{"compound": "KBa₂Bi₃O₉", "space_group": "P3̄m1", "method": "PBEsol", "density of states within about 0.4 eV of the Fermi level [states/eV per atom]": 0.099}
{"compound": "Pd₂Cd", "space_group": "P6₃/mmc", "method": "PBEsol", "density of states within about 0.4 eV of the Fermi level [states/eV per atom]": 0.662}